Re at the Σ11 (332)[1-10] symmetric tilt grain boundary in bcc Mo, one solute atom per 0.93 nm² by r2SCAN meta-GGA (remark: not checked against measurements) → surface binding energy of the solute relative to a substitutional site in bulk Mo, negative for binding, at the most stable site on either fracture surface -0.10 eV
Ti(HBr)NBr3(ads) → TiNBr3(ads) + HBr(ads) on mixed-terminated (N/Ti) TiN(100) by harmonic transition-state theory on rev-vdW-DF2 (remark: this method missed its lab check on barriers; freeing the products takes more than this barrier; only an estimate, as no saddle converged; a reactant or product has no intact minimum) → log10 of the rate constant of the forward reaction in s⁻¹ at 200 °C 10.6, log10 of the rate constant of the forward reaction in s⁻¹ at 300 °C 10.9, log10 of the rate constant of the forward reaction in s⁻¹ at 400 °C 11.1
calcium- and silicon-codoped wurtzite GaN, with 8.33% and 8.33% of cation sites occupied, respectively, zero pressure, one Ga40Ca4Si4N48 SQS by HSE06 hybrid DFT (remark: not checked against measurements) → electromechanical coupling coefficient k_t² 1.8 %
α-quartz silica, H_i-O_i complex, net spin moment: 1 μB for charge 0, 0 μB for charge -1, metastable defect configuration for charge 0 by HISS (remark: this method missed its lab check) → acceptor level (0/-1) above Ev 3.41 eV, acceptor level (0/-1) below Ec 5.56 eV
a (111) superlattice of perovskite SrTiO3 and SrZrO3, 1 and 3 cation planes in turn, stress-free, space group P21/c by DD-PBE0 on r2SCAN+rVV10 geometries (remark: not checked against measurements) → calculated band gap Eg 4.9 eV
hydroxyl-covered (0001) face of alpha-Al2O3 bearing 15.3 bridged OH groups per square nanometre, surface O atom (bonded to 2 Al, and to Hf of the adsorbate; accepting an H bond from O; level with the adsorbate-free surface's top heavy atom) beside the adsorbed product of the step O-H* + Hf(NEt2)4 → O-Hf(NEt2)3* + HNEt2, coverage = 0.73/nm2 by r2SCAN on r2SCAN+rVV10 geometries (remark: the product may have lower forms) → ground-state q_Bader(O) -1.51 e, atoms-in-molecules (AIM) charge on O with the core vacancy present and its charge counted -0.88 e
the D023 Al3Zr(114) / 4 atomic planes of hcp Ru(0001) / D023 Al3Zr(114) junction, listed from the bottom up, matched at 2:18:2 surface cells, strained by up to 3%, close-packed rows parallel, the two leads aligned by r2SCAN meta-GGA (remark: this method missed its lab check; an idealized interface; a lower structure may exist) → work of adhesion per unit area between ruthenium and the upper Al3Zr crystal 4.26 J m⁻²
elementary step cyclo[CH2CH2CH2CH2CH]* → cyclo[CH2CH2CH2CHCH]* + H* over Si-terminated MoSi2(112) (tetragonal phase) by r2SCAN+rVV10//rev-vdW-DF2 (remark: not checked against measurements) → reaction energy E_rxn, non-interacting separate adsorbates 0.10 eV
BH3* → BH2* + H* on Rh(111) precovered with 4.0 Cl/nm², lateral cell area: 1.01 nm² by harmonic transition-state theory on RPBE//rev-vdW-DF2 (remark: any barrier to entering the layer is left out) → log₁₀ of the reaction probability per gas-surface collision at 300 °C, without blocking by the layer 0.0
silicon carbide in P6_3mc, cleavage along the (10-10) plane, 4H polytype, interlayer spacing 0.89 Å at the cleavage plane, mixed Si/C termination on both faces by r2SCAN meta-GGA → decohesion energy without relaxation at a separation of 0.15 Å beyond the equilibrium interplanar spacing 0.279 J m⁻², decohesion energy without relaxation at a separation of 0.3 Å beyond the equilibrium interplanar spacing 0.917 J m⁻², decohesion energy without relaxation at a separation of 0.45 Å beyond the equilibrium interplanar spacing 1.713 J m⁻², decohesion energy without relaxation at a separation of 0.54 Å beyond the equilibrium interplanar spacing 2.217 J m⁻², decohesion energy without relaxation at a separation of 0.6 Å beyond the equilibrium interplanar spacing 2.554 J m⁻², decohesion energy without relaxation at a separation of 0.8 Å beyond the equilibrium interplanar spacing 3.643 J m⁻²
the reaction CH3NH2* → CH3* + NH2* on Si-terminated NbSi2(10-12) by harmonic transition-state theory on RPBE//rev-vdW-DF2 (remark: the surface itself rearranges) → log10 of the rate constant of the forward reaction in s⁻¹ at 200 °C -0.7, log10 of the rate constant of the forward reaction in s⁻¹ at 300 °C 1.9, log10 of the rate constant of the forward reaction in s⁻¹ at 400 °C 3.8
aqueous [Zr(H2PO4)(OH)(H2O)6]²⁺, dodecahedral, singlet, ligand bound by 1 phosphoryl O, protonated at phosphoryl O ×2; ligand, in any protonation state: phosphate by B3LYP-D4/C-PCM with 12 explicit outer waters → average Zr–O bond distance for coordinated phosphoryl groups 2.072 Å, mean Zr–OH bond distance 2.055 Å, mean zirconium–oxygen distance for inner-sphere water ligands 2.307 Å, no. of H-bonds donated to outer H₂O 12, number of hydrogen bonds donated to the solute by outer-shell water molecules 4
near-interfacial V_Si center in a Si3N4-on-Si(001) stack, depth 5.5 Å in Si (interface 2), site coordinated by 4 Si by r2SCAN meta-GGA (remark: one site in one model; shallow levels aren't counted) → equilibrium charge state for any Fermi level position in the Si gap 0.00 e
gas-phase oxidative addition Ir(MeCp) + SiH4 → IrH(MeCp)(SiH3) by r2SCAN-D4//ωB97X-D3(BJ) (remark: the same calculation in ωB97M-V missed its lab check on transition metals' reaction enthalpies; strong spin-orbit coupling is left out) → molar reaction enthalpy ΔrH at T = 298 K -307.7 kJ mol⁻¹
InGaZnO4 in P2/m, Se on O's site, Ga and Zn ordered in rows, charge +1, spin 1/2, on the O site with 2 Ga and 2 Zn at a mean 2.03 Å, about Cs symmetry, nucleus: In with 6 O at 2.13 to 2.25 Å, 4.65 Å from the atom with the most spin, mean of 2 alike by r2SCAN on HSE06 geometries (remark: this charge is never the stable one; the isotropic part lacks core polarization) → isotropic hyperfine coupling constant a_iso for ¹¹⁵In -20.5 MHz, anisotropic ¹¹⁵In hyperfine interaction constant b (A∥ = a + 2b) 0.80 MHz
amorphous oxide with a metal composition of In:Ga:Zn = 1:3:2, Ga atom (bonded to 5 O; 3.39 Å from the defect) (the higher in coupling of 2 such) at interstitial H (charge +1; as a hydroxyl; nearest metals Ga at 2.5 Å, Zn at 2.7 Å, In at 2.8 Å, Ga at 3.4 Å and Ga at 3.4 Å) by HSE06 on r2SCAN geometries (remark: such values missed their lab check; a learned potential made the glass) → NQCC C_Q for Ga-71 16.4 MHz
Si(100)-(2×1), with one H on each dimer atom, Cl atom (bonded to Nb; Cl-Nb 2.26 Å) of intact adsorbed NbCl5, coverage 0.85 per nm² by r2SCAN on r2SCAN+rVV10 geometries (remark: less sure, as electrons probably drifted into a level that the hole pulls down) → atoms-in-molecules (AIM) charge on Cl with the core vacancy present and its charge counted 0.12 e, screening electrons gained by the adsorbate with the core hole (Bader count, which overstates charge transfer) 0.21
α-PbO2-type TiO2 with 2 Zn for Ti and 2 O vacancies in 8 formula units, lowest arrangement found, stress-free, space group P1 by r2SCAN+rVV10 (remark: not checked against measurements; the α-PbO2-type cell is probably only metastable; the α-PbO2-type cell is partly reconstructed; the α-PbO2-type cell's phonons weren't tested) → lattice constant along the shortest axis 4.802 Å, middle lattice parameter 4.983 Å, largest unit cell length 5.368 Å, V per formula unit 31.06 Å3, max. displacement from ideal site 1.13 Å
Ca-doped monoclinic ZrO2 (P21/c) with Ca on 3.12% of cation sites and charge-compensating vacancies on 1.56% of O sites, εxx = εyy = +3% referred to the polar phase's (001) plane, this phase's own lowest-energy orientation, one SQS realization, Zr31CaO63 by r2SCAN+rVV10 → lattice parameter β of the monoclinic cell 99.6 degrees, volume per cation 35.79 Å3, average in-plane stress (positive = tensile, negative = compressive) 3.5 GPa
monoclinic HfO2 in P21/c, interstitial F, net spin 1 μB at charge 0 and 0 μB at charge -1, in a metastable form at charge 0 by HSE06 + one-dimensional multiphonon theory (remark: the host also self-traps holes; from an extrapolated curve; near or past the s-wave limit, so it only shows fast capture; such values missed their lab check badly, and real capture can be far faster) → hole trapping cross-section at 300 K, direct multiphonon mechanism, trap charge -1 before capture 1.7e-13 cm², hole trapping cross-section at 150 K, direct multiphonon mechanism, trap charge -1 before capture 3.8e-13 cm², hole trapping cross-section at 450 K, direct multiphonon mechanism, trap charge -1 before capture 9.9e-14 cm², Cp (300 K, direct multiphonon capture, defect charge q = -1 before capture) 1.1e-06 cm³/s, local Arrhenius activation energy of the cross-section for capturing a hole at charge -1, near 300 K -0.03 eV
gaseous VCl3(SMe), name: trichloro(methanethiolato)vanadium by binary-encounter-Bethe (BEB) theory on Hartree-Fock orbitals with an ωB97M-V threshold (remark: not checked against measurements; Hartree-Fock's electronic state may differ from DFT's) → total ionisation cross section σ_ion for 10 eV electrons 0.118 Å², total ionisation cross section σ_ion for 12 eV electrons 0.424 Å², total ionisation cross section σ_ion for 15 eV electrons 2.30 Å², total ionisation cross section σ_ion for 20 eV electrons 6.51 Å², total ionisation cross section σ_ion for 30 eV electrons 12.2 Å², total ionisation cross section σ_ion for 50 eV electrons 17.0 Å²
ZrO2:Ge (Pca2₁, Ge on 6.25% of cation sites), biaxially strained (-1%) (111) film, single Zr30Ge2O64 SQS, coherent polarization reversal through the tetragonal structure by HSE06 on r2SCAN+rVV10 geometries → calculated band gap Eg (at the transition state) 5.6 eV
H atom loss from gaseous ZrH3(SH) to form ZrH2(SH) by CCSD(T)//ωB97X-D3(BJ) (remark: not checked against measurements) → 0 K bond dissociation energy 3.06 eV
boron nitride in F-43m, Bi solute atom at an N lattice site, coherent TB on (111),, ortho-twin, in the 0 charge state by r2SCAN meta-GGA → Bader charge of Bi at the site nearest the fault plane 0.09 e, d_min(Bi–X) at the site nearest the fault plane, X = any neighboring atom 1.968 Å, Q_Bader(Bi), far from the fault 0.11 e, dNN(Bi) far from the fault 1.964 Å, relaxation volume far from the fault 22.5 Å3
free pair of neutral sodium and strontium atoms, spin-polarized (unrestricted), lowest state found by scalar-relativistic r2SCAN → net number of unpaired spins at a separation of 1.1 Å 1, net number of unpaired spins at a separation of 1.2 Å 1, net number of unpaired spins at a separation of 1.3 Å 1, net number of unpaired spins at a separation of 1.4 Å 1, net number of unpaired spins at a separation of 1.5 Å 1, net number of unpaired spins at a separation of 1.6 Å 1
gaseous SiMe2Ph, name: dimethyl(phenyl)silicon by B2GP-PLYP-D3(BJ)//ωB97X-D3(BJ) (remark: not checked against measurements) → vertical ionisation energy (VIE) 6.75 eV, adiabatic ionisation potential (AIP) 5.81 eV, vertical electron affinity 0.61 eV, adiabatic electron affinity (EA_a) 1.09 eV, vertical detachment energy (VDE) of the anion 1.60 eV
dissociation step EtC5H5(ad) → EtC5H4(ad) + H(ad) on the Ir(111) facet, EtCpH: 1-ethylcyclopentadiene by harmonic transition-state theory on RPBE//rev-vdW-DF2 → log10 of the rate constant of the forward reaction in s⁻¹ at 200 °C 6.8, log10 of the rate constant of the forward reaction in s⁻¹ at 300 °C 8.0, log10 of the rate constant of the forward reaction in s⁻¹ at 400 °C 8.8, log10 kb (s⁻¹ per site, unit coverages) at 300 °C 3.9, log10 of the reactive uptake coefficient per gas-surface collision at T = 300 °C -6.0
PtAl in P213, free-standing 1.13 nm thick (111) film, 16 atomic layers, unlike faces with the top one Pt-terminated and cut 0.87 Å above the next Al layer, 300 K, current along [10-1] by PBEsol + non-self-consistent spin-orbit coupling on rescaled r2SCAN geometries (remark: not checked against measurements) → ballistic electrical conductance per unit width with a rigid -0.2 eV shift of the Fermi level 3.12 G₀/nm, ballistic electrical conductance per unit width with a rigid -0.1 eV shift of the Fermi level 2.82 G₀/nm, ballistic electrical conductance per unit width with a rigid +0.1 eV shift of the Fermi level 3.58 G₀/nm, ballistic electrical conductance per unit width with a rigid +0.2 eV shift of the Fermi level 3.20 G₀/nm
cobalt monosilicide (210) in P2_13, outer planes as cut: CoSi/CoSi/CoSi/Si at depths of 0.0/1.4/1.6/1.7 Å by r2SCAN+rVV10//rev-vdW-DF2 (remark: not checked against measurements) → workfunction 4.5 eV; vs experiment: CoSi (P213): work function = 4.87 eV (polycrystal)
interstitial C at the coincidence interface of B20 CoSi(001) with Ti(0001), interfacial solute density of one atom per 1.15 nm², 6:15 surface cells in coincidence at 0°, titanium layer strained by 3.4% and -0.5% by RPBE (remark: the same calculation in r2SCAN missed its lab check; an idealized interface, with no sites tried inside the Ti; the partner has distorted; the interface was relaxed in a higher electronic state; a lower, rearranged form isn't counted; the conductor would break within itself first) → Rice-Wang change in work of separation per solute atom, solute on the Ti fracture surface (negative if embrittling) 0.04 eV
the gas-phase dissociative ionization e⁻ + ZrCl2(NMe2)2 → ZrCl(NMe2)2 + Cl⁺ + 2 e⁻ by r2SCAN-D4//ωB97X-D3(BJ) (remark: not checked against measurements) → thermochemical threshold Eth(0 K) 18.23 eV